| Formula | Case | Functional | Remark | Calculated change in the band gap on doping (between the host-like band edges) [eV] |
|---|---|---|---|---|
| F-43m InSb host with magnesium incorporated at 6.25% of the indium lattice positions (9.0×10²⁰ cm⁻³) | periodically arranged neutral impurities, cell dimensions from r2SCAN+rVV10 for the undoped crystal, no spin-orbit interaction | HSE06 on r2SCAN geometries | this method missed its lab check | 0.119 |